Li2IrGa (F-43m), (110) surface, 10.5 Å film; SevenNet-0 (machine-learned potential); surface energy 0.80 J/m²
In-Al compound InAl$_{3}$ (P6$_{3}$/mmc), (0001) face, film 7.7 angstroms in thickness; GGA-PBE; surface energy 0.49 J/m²
Ta-Nb-Ru compound TaNbRu$_{2}$ (P4/mmm), (1 1 0) face, film 6.4 angstroms in thickness; GGA-PBEsol; surface energy 2.65 J/m²
TaSiAs (P4/nmm), (1 0 0) face, film 8.7 angstroms in thickness; r2SCAN+rVV10 (remark: doubtful: it includes the strain energy of another functional's geometry); surface energy 2.26 J/m²
iron monoaluminide (Pm-3m), (1 1 0) face, film 4.0 angstroms in thickness; PET-OMat-S (machine-learned potential); surface energy 1.66 J/m²
Fe-Co-Ni compound Fe$_{2}$CoNi (P4/mmm), (1 1 0) face, film 8.1 angstroms in thickness; LDA; surface energy 2.42 J/m²
HfTa$_{2}$Ge$_{6}$ (hafnium tantalum germanide) (C222), (0 0 1) face, film 13.7 angstroms in thickness; r²SCAN; surface energy 2.03 J/m²
δ-hafnium nitride, (0 0 1) face, film 4.5 angstroms in thickness; PW91 (remark: doubtful: it includes the strain energy of another functional's geometry); surface energy 1.49 J/m²
TaNbN$_{2}$ (tantalum niobium nitride) (P-6m2), (11-20) face, film 5.9 angstroms in thickness; GGA-PBE (remark: doubtful: it includes the strain energy of another functional's geometry); surface energy 2.55 J/m²
ThRhAl (P-62m), (10-10) surface, 18.4 Å film; SevenNet-0 (machine-learned potential); surface energy 1.06 J/m²
HfTiN (hafnium titanium nitride) (Pmn2$_{1}$), (0 1 0) face, film 10.3 angstroms in thickness; GGA-PBEsol; surface energy 3.02 J/m²
Pt2Mo-type VNi$_{2}$, (0 0 1) face, film 7.4 angstroms in thickness; GGA-PBEsol (remark: doubtful: it includes the strain energy of another functional's geometry); surface energy 3.11 J/m²
rutile germanium dioxide, (1 0 0) face, film 4.4 angstroms in thickness; TPSS (remark: doubtful: it includes the strain energy of another functional's geometry); surface energy 0.88 J/m²
Ag2Ni3Sn2 (C2/m), (001) surface, 10.2 Å film; GGA-PBE; surface energy 0.99 J/m²
Pb$_{2}$SSe (P3m1), (11-20) face, film 8.4 angstroms in thickness; LDA (remark: doubtful: it includes the strain energy of another functional's geometry); surface energy 0.43 J/m²
CaGa$_{2}$As$_{2}$ (calcium gallium arsenide) (R-3m), (11-20) face, film 4.0 angstroms in thickness; GGA-PBE; surface energy 0.55 J/m²
Ga$_{3}$As$_{2}$Sb (Imm2), (0 1 0) face, film 6.2 angstroms in thickness; SevenNet-0 (machine-learned potential); surface energy 0.56 J/m²
molybdenum (Im-3m), (1 1 1) face, film 5.4 angstroms in thickness; MEAM (force field); surface energy 2.96 J/m²; vs experiment: Mo (bcc, Im-3m): mean surface energy 2.2 J/m²
L10 TiGa, (1 1 0) face, film 21.6 angstroms in thickness; PET-OMat-S (machine-learned potential); surface energy 1.38 J/m²
WMoGe$_{2}$Si$_{2}$ (Amm2), (0 1 0) face, film 4.6 angstroms in thickness; MACE-MPA-0 (machine-learned potential); surface energy 1.53 J/m²
Mg-Al compound MgAl$_{4}$ (P-1), (0 1 0) face, film 4.7 angstroms in thickness; EAM (force field) (remark: doubtful); surface energy 1.03 J/m²
ferric oxide (R-3c), (0001) face, film 8.8 angstroms in thickness; PBE+U (remark: doubtful: it includes the strain energy of another functional's geometry); surface energy 1.24 J/m²; vs experiment: Fe2O3 (haematite, R-3c): mean surface energy 1.357 J/m² (surface free energy in vacuo)
Cs2PtCl3I3 (R3m), (11-20) surface, 16.1 Å film; SevenNet-l3i5 (machine-learned potential); surface energy 0.03 J/m²
rock-salt strontium selenide, (1 1 0) face, film 11.0 angstroms in thickness; LDA (remark: doubtful: it includes the strain energy of another functional's geometry); surface energy 0.89 J/m²
HfMoN2 (P-6m2), (11-20) surface, 7.2 Å film; GGA-PBEsol; surface energy 1.39 J/m²
perovskite YTiO$_{3}$ (Pnma), (1 0 0) face, film 5.7 angstroms in thickness; GGA-PBE; surface energy 1.10 J/m²
K-In compound KIn$_{4}$ (I4/mmm), (1 0 0) face, film 4.9 angstroms in thickness; LDA (remark: doubtful: it includes the strain energy of another functional's geometry); surface energy 0.52 J/m²
dinickel boride (I4/mcm), (1 0 0) face, film 9.8 angstroms in thickness; WC (remark: doubtful: it includes the strain energy of another functional's geometry); surface energy 3.06 J/m²
ZrTaC$_{2}$ (zirconium tantalum carbide) (P4/mmm), (1 1 0) face, film 6.9 angstroms in thickness; PET-OMAD-S (machine-learned potential); surface energy 1.73 J/m²
Li-Au-Ga compound Li$_{2}$AuGa (F-43m), (1 1 0) face, film 8.7 angstroms in thickness; r2SCAN+SOC (remark: doubtful: it includes the strain energy of another functional's geometry); surface energy 0.88 J/m²
MgZnTe2 (R3m), (11-20) surface, 4.4 Å film; PET-OMat-S (machine-learned potential); surface energy 0.22 J/m²
Sn$_{4}$GeSeTe$_{4}$ (R3m), (11-20) face, film 6.6 angstroms in thickness; PET-OMAD-S (machine-learned potential); surface energy 0.47 J/m²